First-principles data

Within RPBE, wurtzite CdSe (remark: without LO-TO splitting) is found to have a highest zone-center phonon frequency of 164 cm-1.